Simulation summary

SrPtZn(11-20) surface [P-6m2, #187], 10.8 Å thick film by DFT (PBEsol) → E_surf 0.98 J/m2
argutite (GeO2), (100) surface plane, 6.6 Å thick film by DFT-LDA (remark: doubtful: it includes the strain energy of another functional's geometry) → E_surf 1.40 J/m2